First-principles data

Within DFT-r2SCAN, the (10-10) facet of α2-Ti3Al (film 4.9 angstroms in thickness) is found to have a work function of 3.65 eV.
Within DFT-r2SCAN, the (11-20) facet of Ni6In2SnSb (P-6m2) (film 8.3 angstroms in thickness) is found to have a work function of 4.64 eV.
A sheet of Ta2CrS5Se (Cm) (1 layer) was studied in DFT-r2SCAN (remark: doubtful), where its work function equals 5.77 eV.
Within DFT-r2SCAN, the (110) surface of V3Ru (Fm-3m) (8.4 Å film) is found to have a work function of 4.73 eV.
The (1 0 0) facet of Hf3NiGe2 (Pnma) (film 15.9 angstroms in thickness) was studied in vdW-DF3-opt2, where its work function equals 4.45 eV.
Within HSE12+SOC, a (010) surface slab of Mg3Ga2Al (thickness ≈ 7 Å, indexed as {001} in the underlying tetragonal cell, Ag substituted for the outermost Mg) (remark: doubtful) is found to have a work function of 4.32 eV.
Within DFT-HSE06, the (1 1 0) facet of RuPdGa2 (Fm-3m) (film 10.7 angstroms in thickness) is found to have a work function of 4.80 eV.
The (11-20) facet of BaLa2Pt (R-3m) (film 4.2 angstroms in thickness) was studied in DFT-HSE06, where its work function equals 2.60 eV.
The (110) surface of Cr3Pd2 (I4/mmm) (5.9 Å film) was studied in DFT-PBEsol (remark: doubtful: the cells may be in different spin or electronic states, so their differences needn't come from the stated change), where its work function equals 4.88 eV.
The (1 1 0) facet of half-Heusler ScPtSn (film 4.5 angstroms in thickness) was studied in DFT-r2SCAN, where its work function equals 4.05 eV.
The (001) surface of USb (Fm-3m) (9.1 Å film) was studied in DFT (LDA), where its work function equals 3.84 eV.
Within DFT-PBEsol, the (11-20) surface of MnHgTe2 (R-3m) (7.6 Å film) is found to have a work function of 4.49 eV.
Within DFT-r2SCAN, a (100) film of La2Rh2Pd (about 9 Å thick (on the ordered crystal's own axes), with Lu for the outermost La) is found to have a work function of 3.75 eV.
Within HISS, the (11-20) facet of NbAu2 (P6/mmm) (film 11.6 angstroms in thickness) is found to have a work function of 5.10 eV.
The (10-11) facet of hexagonal Ti3Sn (film 3.4 angstroms in thickness) was studied in DFT-HSE06, where its work function equals 3.82 eV.
Within DFT (LDA), the (0 0 1) facet of Ba2Mg2ScBi4 (C2/m) (film 7.2 angstroms in thickness) is found to have a work function of 2.53 eV.
A neutral Ga vacancy (site 7 of 8) in a sheet of Ga4Te2SeS (32-atom cell) was studied in PBEsol+D3 (remark: doubtful), where its work function equals 5.44 eV.
The (11-20) facet of Ba2Pt2Al (R-3m) (film 4.4 angstroms in thickness) was studied in r²SCAN+SOC, where its work function equals 2.08 eV.
Within DFT-r2SCAN, the (100) surface of V9Ir (C2/m) (12.0 Å film) is found to have a work function of 3.83 eV.
A 2D form of TaNi2S3 (P21/m) (2-layer-thick film) was studied in DFT (LDA), where its work function equals 5.49 eV.
Within DFT-HSE06, the (1 1 0) facet of Hf2Pt2InSb (I-42d) (film 6.7 angstroms in thickness) is found to have a work function of 4.28 eV.
The (100) surface of CaScPt2Al (I-4m2) (12.5 Å film) was studied in DFT-r2SCAN, where its work function equals 3.43 eV.
Within MS-PBEl, the (1 1 0) facet of BaYAg2 (P4/mmm) (film 5.3 angstroms in thickness) is found to have a work function of 2.46 eV.
Within optB88-vdW, the (3 1 1) facet of NbMo (Fd-3m) (film 7.7 angstroms in thickness) is found to have a work function of 4.13 eV.